Computed values

Crystal, Case, Functional, "Intrinsic activation energy of the surface step, from the adsorbed reactant [eV]", Reverse reaction barrier with respect to separately adsorbed products [eV], "Transition-state destabilisation relative to the clean surface, both energies referenced to the gas (positive = less stable) [eV]"
the reaction CCH2CH2CCCHCHC* → CCH2CH2C* + CCHCHC* on Ir(111) precovered with 3.9 N per nm², 1.03 nm² cell, RPBE//rev-vdW-DF2, 1.67, 1.55, 1.45